The reaction HfCp2Me2 → Hf(C5H5)2Me* + Me* (HfCp2Me2 = bis(cyclopentadienyl)dimethylhafnium) on amorphous TiO2 with 4.1 OH per nm² (1.46 nm² cell) was studied in r2SCAN+rVV10 (remark: one patch of a glass that a learned potential made), where its length of the new Hf-O bond in the product equals 2.07 Å and its length of the new C-Ti bond in the product equals 2.08 Å.
Within r2SCAN+rVV10, the reaction O-H* + Hf(NEt2)4 → O-Hf(NEt2)3* + HNEt2 (first ligand exchange) on α-Al₂O₃(0001), hydroxylated, 15.3 bridging OH groups/nm² (surface supercell of 1.37 nm²) (remark: other bonds change too) is found to have a length of the new Hf-O bond in the product of 1.99 Å.
The reaction O-Hf(C5H5)(NMe2)2* + H2O → O-Hf(C5H5)(NMe2)(OH)* + HNMe2 (co-reactant's ligand exchange; following O-H* + HfCp(NMe2)3 → O-Hf(C5H5)(NMe2)2* + HNMe2; the grafted Hf is bonded to two O of the surface) on hydroxylated monoclinic HfO2(-111), with 2.3 terminal OH and 2.3 bridging OH per nm² (1.31 nm² cell) was studied in r2SCAN+rVV10, where its length of the new Hf-O bond in the product equals 2.10 Å.
Within r2SCAN+rVV10, the reaction Zn-O-H* + Hf(NMe2)4 → Zn-O-Hf(NMe2)3* + HNMe2 (next cycle's ligand exchange; following O-H* + ZnMe2 → O-ZnMe* + CH4 and then O-ZnMe* + H2O → O-Zn(OH)* + CH4; the grafted Zn is bonded to one O and one OH of the surface) on SiO₂(101) surface (α-cristobalite) bearing 4.9 OH/nm² as single silanols (surface supercell of 1.63 nm²) is found to have a length of the new Hf-O bond in the product of 1.89 Å.